Task: estimate the HISS result for interstitial Ir (Ir_{i}) in monoclinic HfO2 (spin magnetic moments of 0 and 1 μB in charge states +3 and +2, respectively) (remark: a lower electronic state was found; an unsure charge correction; such barriers missed their lab check, and real ones can be far lower).
Answer: Marcus activation energy for electron capture by the defect in charge state +3 0.30 eV